cubic gallium arsenide, gallium-on-arsenic antisite defect, charge -1, spin 1/2, about C3v symmetry, nucleus: As with 4 Ga at 2.45 to 2.46 Å, 8.09 Å from the atom with the most spin, mean of 3 alike | DD-PBE0 on HSE06 geometries | ⁷⁵As nuclear quadrupole coupling constant 2.74 MHz | net spin within the atom's Voronoi cell 0.016 electrons
α-quartz silica (P3_221), arsenic–boron defect pair (As(Si)–B(Si)), charge -1, spin 1/2, about C1 symmetry, nucleus: As with 4 O at 1.75 to 1.89 Å, part of the defect and with the most spin | DD-PBE0 on HSE06 geometries (remark: this charge is never the stable one) | ⁷⁵As nuclear quadrupole coupling constant 90.1 MHz | net spin within the atom's Voronoi cell 0.381 electrons
diamond cubic Si (Fd-3m), As on Si's site next to Pt on Si's site, charge -1, spin 1, about C3v symmetry, nucleus: As with 3 Si at 2.37 Å and 1 Pt at 2.42 Å, part of the defect, 2.42 Å from the atom with the most spin | PBEsol on HSE06 geometries (remark: the ground state is unsure; sensitive to the k-mesh) | ⁷⁵As nuclear quadrupole coupling constant -104 MHz | net spin within the atom's Voronoi cell 0.028 electrons